When Ba₃Y₂Sc₂O₉ [R3̄] is calculated with PBE, the atomic volume is 15.8 A^3/atom.
When Li₂CuF₄ [C2/m] is calculated with r2SCAN, the density is 3.51 g/cm3, the ΔE vs. competing phases is 63 meV per atom and the energy of cohesion is 4.04 eV atom⁻¹.